1. a bilayer of α-In2Se3 (fourfold side down) sliding from AbBcA BaAcB to AbBcA CbBaC stacking, sites lettered from the bottom, anions in capitals: rev-vdW-DF2 (remark: not checked against measurements; rough, as the gap is nearly or fully closed; a layer's own planes slip at some shifts, so it may keep its form only by symmetry; sensitive to the choice of valence shells; a change to the β form may be easier than sliding) sliding barrier (out of AbBcA CbBaC stacking) 22.80 meV per unit cell, sliding barrier per area (out of AbBcA CbBaC stacking) 1.600 meV/Å², sliding barrier (out of AbBcA BaAcB stacking) 21.34 meV per unit cell